Computed values

We ran optB86b-vdW on r2SCAN geometries on In_Zr in ZrSi2 (zirconium disilicide) in Cmcm (Δμ_i ≤ 0 and vacancy E_f ≥ 0 as the only bounds on the rich limits, no limits from other compounds) (remark: not checked against measurements) and found that its solution energy (Zr-rich, In from bulk In) is 5.07 eV and its solution energy (Si-rich, In from bulk In) is 3.06 eV.